Calculated properties

1. Ge dangling bond (backed by three Si) with N in place of the Ge near the interface of SiO2 on relaxed Si0.75Ge0.25(001), 0.6 Å into the Si0.75Ge0.25 from interface 2: HSE06 (remark: one site in one model; not checked against measurements) passivation reaction energy (negative if exothermic) exchanging atoms with N2 molecules and Ge (Fermi level at mid-gap of Si0.75Ge0.25) -1.09 eV